formula, symmetry, case, method, remark, result
the reaction Al(C2H5)3* → Al(C2H5)2* + C2H5* on Al-terminated γ-TiAl(110) precovered with 8.8 CH3 per nm², -, 1.37 nm² cell, r²SCAN+rVV10//rev-vdW-DF2, the same calculation in rev-vdW-DF2 missed its lab check on clean surfaces' barriers; the surface itself rearranges; the layer has a lower arrangement that the search missed; the search may have missed a lower arrangement of the layer; may include a further rebuilding of the surface; the layer is metastable; the slab's lower magnetic state isn't used, "intrinsic activation energy of the surface step, from the adsorbed reactant 1.29 eV"
amorphous ternary oxide containing indium and zinc in a mole ratio of 1 to 1, -, "Zn atom (bonded to 3 O; 3.58 Å from the defect) at an O vacancy holding one H (charge +1; as H on metal; the missing O was bonded to 1 In and 2 Zn; nearest metals Zn at 1.8 Å, In at 2.1 Å, Zn at 2.4 Å, Zn at 3.4 Å and Zn at 3.5 Å)", DFT (r2SCAN), such values missed their lab check; a learned potential made the glass; the structure isn't a minimum in HSE06, ⁶⁷Zn quadrupolar coupling constant C_Q 50.6 MHz; η (EFG) 0.19
fifth transition state in the aqueous cleavage of the Si-O bond of Si(OH)F2-OSiH3 (a cluster model of SiO2) by F⁻, -, "4 further explicit waters, etchant at 1 mol/L, associative path; at this point: Si-O breaks", ωB97M-V/SMD//B3LYP-D4, -, Wiberg bond order (WBO) of the silicon–oxygen bond to the leaving group 0.12; IAO partial charge of the central Si 1.97 e; IAO charge q(O) of the leaving atom -0.89 e
F-terminated Ge(110) with one F per top-layer Ge atom, -, "etch step (*Ge)(*GeF)2GeF + MeOH(g) → (*Ge)(*GeF)2Ge(OCH3) + HF(g) (MeOH replacing F), 1.36 nm² cell", transition-state theory on RPBE//r²SCAN+rVV10, r2SCAN+rVV10 missed its lab check on barriers, log10 of the reaction rate per free site (s⁻¹) from the gas at 1 Torr and 25 °C -9.0; log10 of the reaction rate per free site (s⁻¹) from the gas at 1 Torr and 250 °C -4.8; log10 of the reaction rate per free site (s⁻¹) from the gas at 1 Torr and 600 °C -2.4
SiO2(101) surface (α-cristobalite) bearing 4.9 OH/nm² as single silanols, -, "reaction O-SiHCl2* + O3 → O-SiCl2(OOOH)* (oxidant's insertion; following O-H* + SiHCl3 → O-SiHCl2* + HCl; the grafted Si is bonded to one O of the surface), 1.63 nm² cell", transition-state theory on RPBE//r²SCAN+rVV10, not checked against measurements; its electronic state is in doubt; one determinant describes ozone poorly, log10 of the reaction rate per free site in s⁻¹ from the gas at 1 Torr and 100 °C -4.3; log10 of the reaction rate per free site in s⁻¹ from the gas at 1 Torr and 200 °C -2.9; log10 of the reaction rate per free site in s⁻¹ from the gas at 1 Torr and 300 °C -2.0; log10 of the reaction rate per free site in s⁻¹ from the gas at 1 Torr and 400 °C -1.3
gaseous VO2(OH), -, name: hydroxodioxovanadium, binary-encounter-Bethe (BEB) theory on G0W0 levels//ωB97X-D3(BJ), not checked against measurements, maximum total EI cross section 8.59 Å²; position of the maximum in the electron ionisation cross-section 97 eV
amorphous ternary oxide containing gallium and zinc in a mole ratio of 1 to 5, -, "Zn atom (bonded to 3 O and 1 H; to 4 O without the defect; 1.74 Å from the defect) at an O vacancy holding two H (charge 0; as two H on metals; the missing O was bonded to 1 Ga and 3 Zn; nearest metals Ga at 1.6 Å, Zn at 2.1 Å, Zn at 2.2 Å, Zn at 3.0 Å and Zn at 3.5 Å)", DFT (r2SCAN), not checked against measurements; a learned potential made the glass; includes a lasting rearrangement of the glass; with the core hole its sign may differ, initial-state Zn 1s core-level shift (CLS) from the mean Zn binding energy in the defect-free film 0.64 eV; initial-state Zn 1s core-level binding energy shift relative to the same atom in the defect-free structure 0.76 eV
clean Si(001)-2x1 with its in-plane lattice constant changed by +3.0%, -, "neutral Te atom on Si's site, 2.51 nm² cell", r²SCAN+rVV10, this method missed its lab check, "segregation energy from the ninth to the third atomic layer (under a dimer row), negative if favourable -0.68 eV"
layered hexagonal (held flat) GaN with Mg on 16.7% of the cation sites and Ti on 16.7% of the cation sites, -, "clamped to the wurtzite phase's (0001) plane at -2% biaxial strain, one quasi-random Ga32Mg8Ti8N48 cell", HSE06 on r²SCAN+rVV10 geometries, this method missed its lab check, computed band gap (counting any defect levels) 2.39 eV
one Cl atom replacing one O atom in a-InGaZnO4 cooled at a rate of 3 K ps⁻¹, -, "at an O site originally bonded to Zn at 1.99 Å, In at 2.03 Å, In at 2.05 Å", DD-PBE0, a learned potential made the glass; not checked against measurements; one site in one model; may include the glass's own relaxation, "Fermi level, counted upwards from the conduction band minimum, at which the ion takes two electrons and parts into a neutral O vacancy and a distant ion (charge +1) -0.13 eV"
wurtzite ZnO with Zr on 2.08% of the cation sites and compensating vacancies on 2.08% of the cation sites, -, "stress-free, one quasi-random Zn46ZrO48 cell, single domain", DFT (PBEsol), the same calculation in r2SCAN+rVV10 missed its lab check, "piezoelectric coefficient d33 13.5 pm/V; piezoelectric coefficient d31 -6.4 pm/V; piezoelectric coefficient d15 -12.8 pm/V; substrate-clamped piezoelectric response d33,f along c 6.90 pm/V"
alpha-Al2O3, R-3c, "Ni on Al's site, charge 0, spin 1/2, about C1 symmetry, nucleus: O with 3 Al at 1.83 to 1.93 Å and 1 Ni at 1.96 Å, 1.96 Å from the atom with the most spin", hybrid DFT (HSE06), -, a_iso(¹⁷O) -45.8 MHz; anisotropic part b of the ¹⁷O hyperfine interaction (A∥ = a_iso + 2b) -11.3 MHz; ¹⁷O quadrupole coupling constant 2.89 MHz; quadrupole asymmetry parameter 0.84; spin density integrated over the atom's Voronoi cell 0.059 electrons; site-projected net spin of s character (PAW sphere) 0.006 electrons
decomposition of SiCl2* to SiCl* + Cl* over silicon-terminated Mo3Si(110) with preadsorbed oxygen (11.8 atoms/nm²), -, 1.35 nm² cell, rev-vdW-DF2, "this method missed its lab check on clean surfaces' barriers; the surface itself rearranges; the layer rearranges into a higher form than its reference, and a lower one may exist; the layer has a lower arrangement that the search missed; the saddle has no imaginary mode on a rigid slab", "intrinsic activation energy of the surface step, from the adsorbed reactant 0.46 eV"
rutile (TiO2), -, "F_{O}–F_{O} center, charge 0, spin 1, about C2 symmetry, nucleus: Ti with 6 O at 1.91 to 2.00 Å, 3.56 Å from the atom with the most spin, mean of 2 alike", hybrid DFT (HSE06), "hardly checked against measurements for such a metal; much of the isotropic part may be the PAW potential's error; the orbital term is left out, and may be large", ⁴⁷Ti isotropic hyperfine coupling constant -1.29 MHz
missing O atom with added H near the Al2O3-on-As-terminated-GaAs(001) interface, -, "1.8 Å into the amorphous Al2O3 from interface 1, the upper As-terminated (001) face of GaAs against Al2O3", HISS, one site in one model; its depth differs with its charge; not checked against measurements, "H binding energy at fixed charge state q = 0 (free-atom reference, positive = bound) 1.49 eV"
fluorinated wurtzite ZnO(10-10) with 11.9 F per nm², -, "surface Zn atom (bonded to 3 F and O, and to Cl of the adsorbate; 1.3 Å below the adsorbate-free surface's top heavy atom) beside reacted TaCl5 (split into Cl4Ta (on F, O and Zn) and Cl (on Zn)), coverage 0.75 per nm²", r²SCAN+rVV10, "the surface is metastable, as it has a lower form; other products may be lower", smallest bond length d(Zn–F) 1.93 Å; Zn-F bond length (max) 2.12 Å; d_Zn-O 2.04 Å; surface–adsorbate Zn–Cl bond length 2.28 Å
"near-interfacial V_O defect with one H atom added, a-HfO2 on a-SiO2", -, 0.8 Å into the amorphous SiO2 from interface 1, HISS, one site in one model; a metastable level in HSE06; includes a wider rearrangement of the stack; the same calculation in HSE06 missed its lab check, Fermi level above the amorphous HfO2 VBM at which charge states 0 and -1 have equal formation energy 3.22 eV
reaction 5 Mo((CH3)3CN)2(N(CH3)2)2(g) + 3 SiHCl3(g) → Mo5Si3(s) + 15/2 CH3C(CH2)CH3(g) + 10 CH3NCH2(g) + 10 HCN(g) + 12 H2(g) + 9 HCl(g), -, -, ωB97M(2) with measured sublimation enthalpies and rev-vdW-DF2's formation energy of the solid, the same calculation in ωB97M-V missed its lab check, ΔH_r at 298 K 30.88 eV
tetragonal Zr2Si, I4/mcm, O_{i}–V_{Zr} center, r²SCAN + defect scattering theory, not checked against measurements, "average residual resistivity per at.% over crystal directions, dilute limit 75.7 μΩ cm per at.%; dilute-limit defect resistivity per at.% for current along a 98.0 μΩ cm per at.%; c-axis residual resistivity per atomic percent in the dilute limit 31.1 μΩ cm per at.%"
"loss of one O atom from adsorbed N2O to the Mo(110) surface, leaving N2* and O*, at a chlorine precoverage of 8.9 atoms per nm²", -, 1.12 nm² cell, harmonic transition-state theory on r²SCAN+rVV10//rev-vdW-DF2, "the same calculation in rev-vdW-DF2 missed its lab check on clean surfaces' barriers; the layer rearranges into a higher form than its reference, and a lower one may exist; the barrier may be far too high, as the path may not begin at the reactant's lowest pose", "log10 of the reverse rate coefficient in s⁻¹ per surface site at 300 °C, for unit coverages of the reacting species -20.2"
interstitial Zr inside the layer in free-standing monolayer ZrNCl (β), -, -, r²SCAN+rVV10, a further charge may be stable, q at E_F = E_VBM + E_g/2 2 e
amorphous indium gallium zinc oxide with an atomic ratio of In:Ga:Zn = 2:1:1, -, metal with a share of the trapped electrons at an O vacancy holding one H (charge -1; with two electrons trapped on metals), DFT (r2SCAN), such values missed their lab check; a learned potential made the glass; most sites may ionize in a larger cell; some sites aren't minima in HSE06; some sites include a lasting rearrangement of the glass; most sites are probably less stable than at charge +1, zinc-67 quadrupolar coupling magnitude C_Q averaged across 5 sites where the atom is zinc 26.5 MHz; minimum magnitude of the ⁶⁷Zn quadrupolar coupling constant C_Q over 5 sites where that atom is Zn 17.2 MHz; maximum magnitude of the ⁶⁷Zn quadrupolar coupling constant C_Q over 5 sites where that atom is Zn 42.1 MHz; 1σ scatter of absolute ⁶⁷Zn C_Q values over 5 sites occupied by Zn 9.5 MHz; mean absolute ⁷¹Ga quadrupolar coupling constant C_Q over 21 sites where that atom is Ga 21.1 MHz; lowest gallium-71 quadrupolar coupling magnitude C_Q across 21 sites where the atom is gallium 8.4 MHz
diamond (C), -, "W_{C}, net spin 0 μB at charge +2 and 1 μB at charge +1", DFT (r2SCAN), "one charge would lose its carrier to a band; such barriers missed their lab check, and real ones can be far lower", "classical activation energy for hole capture at charge +1, from the CC diagram 0.47 eV; ΔE_b for h⁺ capture (Marcus), initial charge state +1 0.22 eV"
non-crystalline La2O3 layer over a non-crystalline HfO2 underlayer, -, O atom (bonded to 3 La at 2.25 to 2.35 Å; 3.8 Å from the defect's centre; 6.1 Å into the amorphous La2O3 from the interface) at an O vacancy (charge 0; 3.5 Å into the amorphous La2O3 from the interface) in a stack, r²SCAN ΔSCF on HSE06 geometries, atoms' shifts narrowly missed their lab check; one small model of the interface; includes a wider rearrangement of the stack; atoms move off their sites; the atoms were relaxed in a higher electronic state, ΔBE(O 1s) vs. the interior mean of defect-free amorphous La2O3 -0.12 eV